First-principles data

r2SCAN-D4//ωB97X-D3(BJ) run on the gas-phase dissociative ionization e⁻ + MoSCl4 → MoCl4⁺ + S + 2 e⁻ (remark: not checked against measurements) finished: 0 K thermochemical threshold energy = 11.70 eV
r2SCAN+rVV10 run on single Mo atom on Se-deficient freestanding monolayer 1H-MoSe2, one Se atom removed from the top surface, transition-state structure for through-plane migration across the sheet (remark: the top is a crossing of two electronic states) finished: Δz from the sheet mid-plane (positive upward) = -2.65 Å, QB(Mo) = 0.82 e, μ_Mo (Hirshfeld) = 2.54 μB, spin moment of the whole cell (N↑ − N↓) = 2 μB, r_min(Mo–Se) = 2.36 Å, shortest Mo-Mo distance = 2.72 Å
rev-vdW-DF2//r2SCAN+rVV10 run on uncovered (110) surface of SnO2 in the rutile structure, reaction Sn* + H(Me2amd)(g) → Sn(Me2amd)* + H* (on O) (Me2amd = N,N'-dimethylacetamidinate) at a top Sn atom (originally bonded to 5 O), periodic surface cell, 1.29 nm² in area (remark: not checked against measurements; sensitive to the slab's thickness) finished: ligand-uptake reaction energy = -2.95 eV
PBEsol ΔSCF on r2SCAN geometries run on diamond cubic Si (#227), complex of a substitutional gallium atom and carbon in an interstitial position, charge -1, atom: C with 3 Si at 1.75 to 1.81 Å, part of the defect (remark: such values missed their lab check; one k-point can split like atoms by about 0.3 eV) finished: C 1s core-level binding energy shift relative to substitutional C on the Si site in charge state 0 = -2.65 eV